DFT results

Crystal; Space group; Method; Electron effective mass [electron masses]
YZnPS; R3̄m; HSE06+D3; 0.37